First-principles data

formula & space group & functional & B$_0$ [GPa] \\
\hline
Fe2Co5Pd5 & C2/m & PET-OMat-S (machine-learned potential) & 143 \\